Simulation summary

B2CrV (space group Amm2), superlattice period 3 + 3
functional: r2SCAN
mean distance from V to its 7 nearest neighbours: 2.222 Å